[HSE06] LuBiCl6 (P312): E_f = -1.74 eV per atom
[r2SCAN+rVV10] U₂AsP (C2/c) (remark: the crystal is unstable): energy release (−ΔE) for reaction with water ice = 2.45 eV per molecule
[PBE] Ni₂ZrTe₂ (I-42d): E_f = -0.58 eV per atom
[PBE] iodine (Pm-3m): ρ_calc = 5.08 g cm⁻³, decomposition energy ΔE_d (compound minus competing phases) = 321 meV atom⁻¹, cohesion energy = 0.99 eV per atom, total DOS at the Fermi energy = 1.35 per eV per atom [measured: I (Cmce): density = 4.9 g/cm³ (298 K, rounded value), cohesive energy = 1.11 eV per atom (0 K)]